Simulation summary

HfP2S8 (C2/m) by DFT-HSE06 -> calculated smallest direct band-gap energy Eg,dir 1.80 eV, calculated SOC-corrected band gap 1.73 eV, calculated Eg^dir (with SOC) 1.80 eV
RbNaPuO3 (P21/m) by DFT-HSE06 -> calculated smallest direct band-gap energy Eg,dir 3.24 eV
AgMgGaTe3 (Cm) by DFT-HSE06 -> calculated smallest direct band-gap energy Eg,dir 1.08 eV, calculated SOC-corrected band gap 0.97 eV, calculated Eg^dir (with SOC) 0.97 eV
sodium hexathiohypodiphosphate (C2/m) by DFT-HSE06 -> calculated smallest direct band-gap energy Eg,dir 4.19 eV, calculated SOC-corrected band gap 3.85 eV
Co3O2(BO3) ludwigite by DFT-HSE06 -> calculated smallest direct band-gap energy Eg,dir 2.86 eV
Li6H4O (Cmcm) by DFT-HSE06 -> calculated smallest direct band-gap energy Eg,dir 4.93 eV, calculated SOC-corrected band gap 4.80 eV
Cs2Rb3F5 (C2/m) by DFT-HSE06 -> calculated smallest direct band-gap energy Eg,dir 7.24 eV, calculated SOC-corrected band gap 7.16 eV
KBS3 (P21/c) by DFT-HSE06 -> calculated smallest direct band-gap energy Eg,dir 3.51 eV, calculated SOC-corrected band gap 3.41 eV
KCd3Cl7·4H2O (P21/m) by r2SCAN+rVV10 -> calculated smallest direct band-gap energy Eg,dir 4.22 eV
ilmenite-type cadmium metagermanate by DFT-HSE06 -> calculated smallest direct band-gap energy Eg,dir 3.52 eV, calculated SOC-corrected band gap 3.36 eV
FeCl6 (P-1) by DFT-HSE06 -> calculated smallest direct band-gap energy Eg,dir 1.15 eV
MgHgS2 (Pmc21) by DFT-HSE06 -> calculated smallest direct band-gap energy Eg,dir 2.19 eV, calculated SOC-corrected band gap 2.18 eV, calculated Eg^dir (with SOC) 2.18 eV